First-principles data

optB88-vdW//rev-vdW-DF2 gives NH₂NH adsorbed on the Ir(211) surface (remark: the same calculation in rev-vdW-DF2 missed its lab check) a formation energy relative to NH₃(g) and H₂(g) of 0.10 eV.
optB88-vdW//r²SCAN+rVV10 predicts that the reaction [S]* + TaCl5 → Cl* + [S]TaCl4* at a full inhibitor layer of butanethiol (bound by BuSH → C4H9* + S* + ½ H2; 2.7 per nm²) on W (110), bare (in-plane cell area 1.48 nm²) (remark: not checked against measurements) has a ΔE, separated reactants → adsorbed products of -0.62 eV.
rev-vdW-DF2 gives the elementary step CCH₂CHC* + O* → CCHCHC* + OH* on Ru(0001) (remark: this method missed its lab check) an activation barrier from reactants adsorbed at infinite separation of 1.58 eV.
B2GP-PLYP-D3(BJ)//ωB97X-D3(BJ) gives the gas-phase dissociation InMe(NH2) → InMe + NH2 (remark: not checked against measurements) a BDE(0 K) of 1.58 eV.